[optB88-vdW//rev-vdW-DF2] an adlayer of NH3 on Rh(111), 1.01 nm² cell: average adsorption energy per adsorbate at a coverage of 7.0 nm⁻² (negative if bound) = -0.60 eV
[RPBE//rev-vdW-DF2] adsorbed layer of CO on Si-terminated Mo3Si(110), in-plane cell area 1.35 nm² (remark: not checked against measurements; lies above a mixture of thinner and denser layers in rev-vdW-DF2): average adsorption energy per adsorbate at a coverage of 6.7 nm⁻² (negative if bound) = -1.07 eV, average adsorption energy per adsorbate at a coverage of 7.4 nm⁻² (negative if bound) = -0.95 eV, average adsorption energy per adsorbate at a coverage of 8.9 nm⁻² (negative if bound) = -0.77 eV
[RPBE//rev-vdW-DF2] (0001) facet of Ti5Si3, Si/Ti-terminated, with adsorbed NH3, in-plane cell area 1.44 nm² (remark: not checked against measurements; the program warned about an electronic state): average adsorption energy per adsorbate at a coverage of 0.7 nm⁻² (negative if bound) = -0.83 eV
[rev-vdW-DF2] surface-bound CH3 on the (111) facet of iridium, in-plane cell area 1.03 nm² (remark: the surface itself rearranges; a forced packing, past saturation): average adsorption energy per adsorbate at a coverage of 12.6 nm⁻² (negative if bound) = -1.28 eV